First-principles data

[DFT-r2SCAN] trigonal Cr₂S₃ (P3̄): DOS effective mass m_d* of the conduction band = 0.91 m_0, effective density of states in the conduction band at 300 K = 2.2e+19 per cm³, splitting between the lowest CB and the next like-spin CB = 0.00 eV, energy separation to the opposite-spin conduction band minimum = 0.50 eV, hole effective mass m_h* = 1.6 m_0, density of states effective mass of holes = 4.1 m_0
[DFT-r2SCAN] Gd3Os4Ge13 (Pm-3n): n(Ge 4s) per atom summed over filled states = 1.4, mean energy of the filled germanium 4s states measured from the Fermi level = -8.50 eV, n(Ge 4p) per atom summed over filled states = 2.6, mean energy of the filled germanium 4p states measured from the Fermi level = -3.45 eV
[r2SCAN+rVV10] monoclinic SbAs₂Se₆ (C2/c): E_f = -0.05 eV atom⁻¹
[DFT-r2SCAN] trigonal HfNb₃Al₂C₂ (P3m1): ħω_p = 3.53 eV, root-mean-square Fermi velocity = 4.39 ×10⁵ m/s, resistivity–mean free path product (ρλ) = 19.6 ×10⁻¹⁶ Ω m², lowest plasma frequency ω_p = 2.07 eV, maximum Drude plasma frequency = 4.06 eV, ρλ product along the best axis = 15.4 ×10⁻¹⁶ Ω m²
[DFT-r2SCAN] rhombohedral BaMg₂(PO₄)₂ (R3̄): avg. Bader charge (Ba) = 1.71 e, avg. Bader charge (Mg) = 1.77 e, avg. Bader charge (P) = 3.87 e, avg. Bader charge (O) = -1.62 e
[r2SCAN+rVV10] orthorhombic C₁₂H₈N₂O₆S (Pmn2₁): ΔE(VB1–VB2) = 0.00 eV
[r2SCAN+rVV10] Y8Sn3SbTe4 (R-3m): distance between the nearest yttrium and tin atoms = 3.03 Å, distance between the nearest yttrium and antimony atoms = 3.06 Å, distance between the nearest yttrium and tellurium atoms = 3.14 Å
[DFT-r2SCAN] Bi3CmO6 (R3): size of the spin moment μ_S per curium atom with spin-orbit interaction included = 6.20 μ_B, net spin magnetisation including spin-orbit coupling = 6.83 μB per formula unit